Calculated properties

Within r2SCAN-D4//ωB97X-D3(BJ), the gas-phase dissociation Se(NHMe)2 → Se(NHMe) + NHMe (remark: not checked against measurements) is found to have a bond dissociation energy at 0 K of 1.88 eV.